r2SCAN meta-GGA gives V$_5$MoFe$_4$ in P4/mmm, no. 123 (remark: doubtful) a DOS near E$_F$ (about ±0.2 eV) of 0.711 states/eV per atom, a spin polarization near E$_F$ of 13.51 %, a largest on-site spin moment of 2.595 μB and an orbital contribution to the magnetic moment of the most magnetic element of 0.046 μB.
r2SCAN+D3(BJ) predicts that Zr$_2$GePTe$_2$ in P$\bar{4}$m2, no. 115 (same cell size and shape as Zr$_2$GeAsTe$_2$) has a DOS near E$_F$ (about ±0.2 eV) of 0.297 states/eV per atom.